DFT results

We ran HSE06 ΔSCF on r2SCAN+rVV10 geometries on a Cl atom (bonded to Al; accepting 2 H bonds from O) of intact adsorbed AlMe2Cl on α-cristobalite SiO2(101) with 4.9 single silanols per nm² (coverage 0.61 per nm²) (remark: not checked against measurements) and found that its core-level Cl 2p3/2 binding-energy shift (relative to Cl bonded to Al in gaseous AlMe2Cl) is -0.73 eV.